Simulation summary

| compound | space group | case | method | formation energy of interstitial H⁺ with the Fermi level at the valence band maximum (H2 gas reference) [eV] |
|---|---|---|---|---|
| LaTiSbO6 | P312 | H_i | the study of a defect (r2SCAN, against HSE06's band edges) | -2.76 |